[DFT (r2SCAN)] Rh2TbSi2 in I4/mmm: Tb 5d PDOS at E_F (states/eV/Tb atom) = 0.68, Rh 4d PDOS at E_F (states/eV/Rh atom) = 0.39, Si 3p PDOS at E_F (states/eV/Si atom) = 0.25
[DFT (r2SCAN)] NpAsSe in P2_1/m: Np 6d PDOS at E_F (states/eV/Np atom) = 0.018, Np 5f PDOS at E_F (states/eV/Np atom) = 0.10, As 4s PDOS at E_F (states/eV/As atom) = 0.004, As 4p PDOS at E_F (states/eV/As atom) = 0.021, Se 4p PDOS at E_F (states/eV/Se atom) = 0.023
[DFT (r2SCAN)] Ca3MgNi in C2/m: Ca 3d PDOS at E_F (states/eV/Ca atom) = 0.60, Ni 3d PDOS at E_F (states/eV/Ni atom) = 0.69
[r2SCAN+rVV10] SnLa6P2Te3 in C2/m: La 5d PDOS at E_F (states/eV/La atom) = 0.61, La 4f PDOS at E_F (states/eV/La atom) = 0.084, Sn 5s PDOS at E_F (states/eV/Sn atom) = 0.002, Sn 5p PDOS at E_F (states/eV/Sn atom) = 0.22, P 3p PDOS at E_F (states/eV/P atom) = 0.054, Te 5s PDOS at E_F (states/eV/Te atom) = 0.002
[DFT (r2SCAN)] NiTmGe3 in Cmmm: Tm 5d PDOS at E_F (states/eV/Tm atom) = 0.40, Ni 3d PDOS at E_F (states/eV/Ni atom) = 0.27, Ge 4s PDOS at E_F (states/eV/Ge atom) = 0.023, Ge 4p PDOS at E_F (states/eV/Ge atom) = 0.14
[r2SCAN+rVV10] TiScTe4 in P2/m: Sc 3d PDOS at E_F (states/eV/Sc atom) = 0.17, Ti 3d PDOS at E_F (states/eV/Ti atom) = 0.29, Te 5s PDOS at E_F (states/eV/Te atom) = 0.006, Te 5p PDOS at E_F (states/eV/Te atom) = 0.36
[DFT (r2SCAN)] Cr3Mn3Se8 in R-3m: Mn 3d PDOS at E_F (states/eV/Mn atom) = 0.19, Cr 3d PDOS at E_F (states/eV/Cr atom) = 0.067, Se 4p PDOS at E_F (states/eV/Se atom) = 0.20
[DFT (r2SCAN)] Ca8Pt2Au in Cm: Ca 3d PDOS at E_F (states/eV/Ca atom) = 0.52, Pt 5d PDOS at E_F (states/eV/Pt atom) = 0.094, Au 5d PDOS at E_F (states/eV/Au atom) = 0.039